DFT results

Crystal; Symmetry; Functional; avg. Bader vol. (Ba) [Å^3]; avg. Bader vol. (Ga) [Å^3]; avg. Bader vol. (Sn) [Å^3]
Sn2Ga2Ba; I4/mmm, no. 139; DFT (r2SCAN); 29.0; 24.0; 30.7